Computed values

A surface Ga atom (bonded to 3 As, and to C of the adsorbate; 0.2 Å below the adsorbate-free surface's top heavy atom) beside reacted GaMe3 (split into C2H6Ga (on As) and CH3 (on Ga)) on clean In0.5Ga0.5As(110) (surface coverage 0.69 nm⁻²) was studied in PBEsol ΔSCF on r²SCAN+rVV10 geometries (remark: its lab check passed, but had no case like this; the alloy is an ordered stand-in; other products may be lower), where its Ga 2p3/2 binding energy shift relative to the substrate peak equals -0.38 eV.

A surface Ga atom (bonded to 3 As, and to N of the adsorbate; 0.2 Å below the adsorbate-free surface's top heavy atom) beside intact adsorbed ZrCp(NMe2)3 on clean GaAs(110) (surface coverage 0.74 nm⁻²) was studied in PBEsol ΔSCF on r²SCAN+rVV10 geometries (remark: its lab check passed, but had no case like this), where its Ga 2p3/2 binding energy shift relative to the substrate peak equals -0.20 eV.

A surface Ga atom (bonded to 4 O, and to Cl of the adsorbate; 0.3 Å below the adsorbate-free surface's top heavy atom) beside reacted ZrCl4 (split into Cl3Zr (on Ga and O) and Cl (on Ga)) on clean β-Ga2O3(010) surface (surface coverage 0.73 nm⁻²) was studied in HSE06 ΔSCF on r²SCAN+rVV10 geometries (remark: its lab check passed, but had no case like this; the surface is metastable, as it has a lower form; other products may be lower), where its Ga 2p3/2 binding energy shift relative to the substrate peak equals 0.14 eV.

Within r²SCAN ΔSCF on r²SCAN+rVV10 geometries, a Ga atom (bonded to 3 F, and to Cu of the surface) of intact adsorbed GaF3 on bare Cu(111) (coverage 1.14 per nm²) (remark: not checked against measurements) is found to have a shift in Ga 2p3/2 core ionisation energy (binding energy plus adsorbate-free surface work function) relative to gallium attached to 3 F in GaF3 gas of -6.01 eV, an initial-state Ga 2p3/2 binding energy shift (vs. Ga bound to 3 F in gaseous GaF3, work function of the adsorbate-free surface added) of -1.92 eV and a final-state (FS) term of the Ga 2p3/2 CLS (ref. Ga bound to 3 F in GaF3 gas, adsorbate-free surface WF added) of -4.09 eV.

Within r²SCAN ΔSCF on r²SCAN+rVV10 geometries, a surface Ga atom (bonded to 3 O, and to N of the adsorbate; 1.3 Å below the adsorbate-free surface's top heavy atom) beside the adsorbed product of the step O-Sn(iPr)(NMe2)2* + H2O → O-Sn(iPr)(NMe2)(OH)* + HNMe2 (earlier: Sn(iPr)(NMe2)3 binds at O-H and loses NMe2 as HNMe2) on amorphous InGaZnO4 with a surface OH density of 6.9 nm⁻² (surface coverage 0.86 nm⁻²) (remark: its lab check passed, but had no case like this; one small patch, and a learned potential made the glass; the surface is metastable, as it has a lower form; the product may have lower forms) is found to have a Ga 2p3/2 binding energy shift relative to the substrate peak of 0.43 eV, an initial-state contribution to the Ga 2p3/2 core-level shift relative to the substrate peak of 0.25 eV and a screening component of the substrate-referenced gallium 2p3/2 binding-energy shift of 0.18 eV.

A surface Ga atom (bonded to 3 N, and to I of the adsorbate; 0.2 Å below the adsorbate-free surface's top heavy atom; one of 2 alike) beside intact adsorbed SiH2I2 on bare GaN(10-10) (coverage 1.01 per nm²) was studied in r²SCAN ΔSCF on r²SCAN+rVV10 geometries (remark: its lab check passed, but had no case like this; at best metastable, as a reacted form is lower), where its Ga 2p3/2 binding energy shift relative to the substrate peak equals 0.54 eV, its initial-state contribution to the Ga 2p3/2 core-level shift relative to the substrate peak equals 0.63 eV and its screening component of the substrate-referenced gallium 2p3/2 binding-energy shift equals -0.09 eV.